{"formula": "rhombohedral S2Te", "sg": "R-3m, No. 166", "xc": "r2SCAN+D3", "computed excess of a free layer's least direct gap over its band gap [eV]": 0.73, "depth of a free layer's highest filled level below the vacuum's [eV]": 6.20, "step in the vacuum level across a free layer [eV]": 0.00, "computed excess of a free layer's band gap over the crystal's [eV]": 0.27, "net moment of a free layer [μB per nm²]": 0}
{"formula": "cubic AsK3Se3", "sg": "P213, No. 198", "xc": "HSE06", "computed least direct gap [eV]": 3.01, "computed band gap with spin-orbit coupling [eV]": 2.94}
{"formula": "trigonal MoSSe", "sg": "P-3m1, No. 164", "xc": "r2SCAN+D4", "bulk modulus [GPa]": 51}
{"formula": "orthorhombic F2NP", "sg": "Cmc21, No. 36", "xc": "r2SCAN+rVV10", "computed band gap [eV]": 6.5}
{"formula": "Ir2O7Pb2 pyrochlore", "xc": "r2SCAN", "bulk modulus [GPa]": 173}
{"formula": "hexagonal InLa2(10-13) surface", "sg": "P-6m2, No. 187", "xc": "r2SCAN", "surface energy [J/m²]": 0.9}
{"formula": "tetragonal AgBHg2S4(0 0 1) surface", "sg": "I-42m, No. 121", "xc": "r2SCAN", "remark": "may be polar", "surface energy [J/m²]": 1.3}
{"formula": "RbAlF4", "sg": "Pmmn", "xc": "HSE06", "computed least direct gap [eV]": 9.62}